First-principles data

SrYO2I in I4mm, no. 107 / vdW-DF2 / mean electron effective mass: 0.90 m_e
Y2AuMg in Fm-3m, no. 225 / HSE06 hybrid DFT (remark: doubtful: it includes the strain energy of another functional's geometry) / formation energy: -0.47 eV/atom